## BaCd<sub>2</sub>P<sub>2</sub> [P-3m1, #164]
PBEsol results
atomic volume: 25.0 Å^3/atom

## wurtzite CSi, input structure: wurtzite (B4)
PBEsol results
ρ: 3.226 g/cm^3
average nearest-neighbor distance: 1.882 Å
cell length a: 3.074 Å
c-axis length: 5.045 Å
smallest separation between any silicon atom and another atom: 1.882 Å
measured: density = 3.2 g/cm³ (2H wurtzite, single crystal, X-ray density, X-ray diffraction), a = 3.08, c = 5.05 Å (2H (wurtzite))